Computed values

near-interface Si-O bond in monoclinic HfO₂(001) on a-SiO₂, 0.6 Å into the amorphous SiO2 from interface 2, total charge 0, reaction: Si-O + H2 → Si-H + H-O
functional: DFT-r2SCAN
remark: one path at one site in one model; the bonds that change differ from those named; only H's modes are counted; not checked against measurements
ZPE(TS) − ZPE(initial state), H isotope: 0.133 eV
zero-point energy correction to the forward activation energy, with deuterium: 0.094 eV
zero-point vibrational energy correction to the reverse activation barrier, ordinary hydrogen (¹H): -0.111 eV
zero-point shift of the backward barrier, ²H: -0.078 eV
zero-point vibrational energy (ZPVE) correction to the energy of reaction, with H: 0.244 eV
ZPE correction to ΔE_rxn with D in place of H: 0.173 eV

SiO₂/Si₀.₇₅Ge₀.₂₅(110) strained to Si, Si dangling bond (backed by three Si, a centre of the Pb family) near the interface, 0.9 Å into the Si0.75Ge0.25 from interface 1, total charge 0, reaction: Si-H → bare Si + H in a nearby bond
functional: DFT-r2SCAN
remark: one path at one site in one model; only H's modes are counted; the same calculation in HSE06 missed its lab check
ZPE(TS) − ZPE(initial state), H isotope: -0.057 eV
zero-point energy correction to the forward activation energy, with deuterium: -0.040 eV
zero-point vibrational energy correction to the reverse activation barrier, ordinary hydrogen (¹H): -0.058 eV
zero-point shift of the backward barrier, ²H: -0.041 eV
zero-point vibrational energy (ZPVE) correction to the energy of reaction, with H: 0.001 eV
ZPE correction to ΔE_rxn with D in place of H: 0.001 eV

silicon dangling bond back-bonded to one silicon and two germanium atoms near the interface of HfO₂/SiO₂ on Si₀.₇₅Ge₀.₂₅(001) biaxially strained to match silicon, 0.6 Å into the Si0.75Ge0.25 from interface 4, the lower (001) face of Si0.75Ge0.25 against SiO2, total charge 0, reaction: Si-H + H2O → Si-OH + H2
functional: DFT-r2SCAN
remark: one path at one site in one model; only H's modes are counted; not checked against measurements
ZPE(TS) − ZPE(initial state), H isotope: -0.138 eV
zero-point energy correction to the forward activation energy, with deuterium: -0.098 eV
zero-point vibrational energy correction to the reverse activation barrier, ordinary hydrogen (¹H): 0.002 eV
zero-point shift of the backward barrier, ²H: 0.001 eV
zero-point vibrational energy (ZPVE) correction to the energy of reaction, with H: -0.140 eV
ZPE correction to ΔE_rxn with D in place of H: -0.099 eV